crystal & space group & theory & result \\
\hline
Fe-Co-Rh compound Fe$_3$CoRh$_{12}$ & P4/mmm & r²SCAN & volume 13.4 Å3/atom \\
C$_{16}$H$_{14}$Cl$_2$Cu$_2$N$_2$O$_2$ & P2$_1$/c & r2SCAN+rVV10 & bulk modulus 18 GPa \\